Computed values

Compound, Case, Theory, Remark, Result
(0001) face of beta-Si3N4 carrying 6.0 NH2 sites and 6.0 NH sites per nm², "band of the N-H stretch of weakly hydrogen-bonded NH bonded to two Si (3 modes per cell) at the reacting site before the step N-H* + HfCl4 → N-HfCl3* + HCl, cell covering 1.5 square nanometres", DFT (PBEsol), not checked against measurements, IR intensity per cell with the field normal to the surface 56 km/mol
amorphous InGaZnO4 with a surface OH density of 6.9 nm⁻², "band of the Ga-O stretch of O bonded to two Ga and In (one mode per cell) at the reacting site before the step O-GaMe2* + H2O → O-GaMe(OH)* + CH4 (earlier: GaMe3 binds at O-H and loses Me as CH4), cell covering 1.2 square nanometres", DFT (PBEsol), "not checked against measurements; one small patch, and a learned potential made the glass; noisy force constants", IR intensity per cell with the field normal to the surface 12 km/mol
(101)-oriented alpha-cristobalite SiO2 with 4.9 Q3 Si-OH surface sites per nm², "band of the Hf-N stretch of N bonded to two C and Hf (mixed with the rock of CH3 bonded to N; symmetric N-C stretch of CH3 bonded to N; 2 modes per cell) at the reacting site after the step Zr-O-H* + Hf(NMe2)4 → Zr-O-Hf(NMe2)3* + HNMe2 (earlier: ZrCl4 binds at O-H and loses Cl as HCl, then H2O replaces the grafted group's Cl with OH, releasing HCl (three times)), cell covering 1.6 square nanometres", rev-vdW-DF2, not checked against measurements; the product may have lower forms, IR intensity per cell with the field normal to the surface 9.4 km/mol
bare GaAs(110) surface, "band of the antisymmetric C-H stretch of CH3 bonded to N (the lower in wavenumber of 2 such; 2 modes per cell) at the reacting site after the step SiMe3(NMe2) → SiMe3* + NMe2*, cell covering 1.4 square nanometres", DFT (PBEsol), not checked against measurements; the product may have lower forms, IR intensity per cell with the field normal to the surface 62 km/mol
clean Si(111)-2×2 with adatoms, "band of the wag of PH2 bonded to Si (one mode per cell) at the reacting site after the step PH3(g) → PH2* + H* (at an adatom and the nearest rest atom (bare Si and bare Si)), 1.5 nm² cell", rev-vdW-DF2, not checked against measurements; the product may have lower forms, IR intensity per cell with the field normal to the surface 0.1 km/mol
"α-Al2O3(0001) (hydroxylated, bridging OH: 15.3 nm⁻²)", "band of the Al-O stretch of OH bonded to two Al and Mo (mixed with the bend of OH bonded to two Al and Mo; antisymmetric Mo-O stretch of O bonded to two Al and Mo; one mode per cell) at the reacting site before the step O-H* + (O)2MoF4* → (O)3MoF3* + HF (earlier: MoF6 binds at O-H and loses F as HF, then the grafted group loses F as HF to another O-H), cell covering 1.4 square nanometres", rev-vdW-DF2, "not checked against measurements; less sure, as it couples to atoms that were held", IR intensity per cell with the field normal to the surface 6.0 km/mol
OH-terminated monoclinic HfO2(001) (7.6 bridging OH nm⁻²), "band of the symmetric Mo-O stretch of O bonded to two Hf and Mo (one mode per cell) at the reacting site after the step O-H* + O-MoO2Cl* → (O)2MoO2* + HCl (earlier: MoO2Cl2 binds at O-H and loses Cl as HCl), cell covering 1.1 square nanometres", r²SCAN+rVV10, not checked against measurements; the product may have lower forms, IR intensity per cell with the field normal to the surface 44 km/mol
"Mo(110)-(2×1)-O surface, 0.5 ML O in threefold hollows", "band of the antisymmetric Mo-O stretch of O bonded to three Mo (the higher in wavenumber of 2 such; 8 modes per cell), cell covering 1.1 square nanometres", rev-vdW-DF2, not checked against measurements, IR intensity per cell with the field normal to the surface 0.8 km/mol
"(NH2 + H)/AlN(10-10) at full coverage (one NH2 atop each surface Al, one H atop each surface N)", "band of the symmetric N-C stretch of CH3 bonded to N (3 modes per cell) at the reacting site after the step N-H* + Hf(NMe2)4 → N-Hf(NMe2)3* + HNMe2, cell covering 0.9 square nanometres", r²SCAN+rVV10, not checked against measurements; noisy force constants; the product may have lower forms, IR intensity per cell with the field normal to the surface 46 km/mol
clean Al(111), "band of the rock of CH3 bonded to Si (the 3rd highest in wavenumber of 3 such; one mode per cell) at the reacting site before the step SiMe3* → SiMe2* + Me* (earlier: SiMe3(NMe2) dissociates at its bond to NMe2), cell covering 1.1 square nanometres", r²SCAN+rVV10, not checked against measurements, IR intensity per cell with the field normal to the surface 0.1 km/mol
OH-terminated monoclinic ZrO2(-111) (4.5 bridging OH nm⁻²), "band of the rock of CH3 bonded to Si (the higher in wavenumber of 2 such; 3 modes per cell) at the reacting site after the step O-H* + SiMe3(NMe2) → O-SiMe3* + HNMe2, cell covering 1.3 square nanometres", r²SCAN+rVV10, not checked against measurements; the product may have lower forms, IR intensity per cell with the field normal to the surface 1.5 km/mol
clean Ir(111), "band of the Hf-N stretch of N bonded to two C, Hf and Ir (mixed with the skeletal bend at N bonded to two C, Hf and Ir; one mode per cell) at the reacting site after the step Hf(NMe2)4 → Hf(NMe2)3* + NMe2*, cell covering 1.0 square nanometres", DFT (PBEsol), not checked against measurements; the product may have lower forms, IR intensity per cell with the field normal to the surface 0.7 km/mol
bare Rh(111), "band of the Mo-O stretch of O bonded to Mo (one mode per cell) at the reacting site after the step MoO2Cl* → MoO2* + Cl* (earlier: MoO2Cl2 dissociates at its bond to Cl), 1.0 nm² cell", rev-vdW-DF2, not checked against measurements; the product may have lower forms, IR intensity per cell with the field normal to the surface 74 km/mol
clean W(110), "band of the bend of NH bonded to C and two W (mixed with the bend of CH bonded to two C and W; the lower in wavenumber of 2 such; 2 modes per cell) at the reacting site after the step aniline → NHPh* + H* (aniline dissociates at a bond to H), cell covering 1.1 square nanometres", r²SCAN+rVV10, not checked against measurements; the product may have lower forms, IR intensity per cell with the field normal to the surface 1.1 km/mol
"Ge(100)-(2×1), with one SH and one H on each dimer, and every SH on the same side of the row", "band of the S-H stretch of weakly hydrogen-bonded SH bonded to Ge (mixed with the S-H stretch of SH bonded to Ge; one mode per cell) at the reacting site before the step S-H* + Hf(NMe2)4 → S-Hf(NMe2)3* + HNMe2, 1.3 nm² cell", DFT (PBEsol), "not checked against measurements; rough, from few k-points", per-cell infrared absorption intensity summed over x and y in the surface plane 240 km/mol